PET-OMat-S (machine-learned potential) gives HfZrV6Ge4 (Amm2) a cell volume per atom of 15.6 Å³ per atom.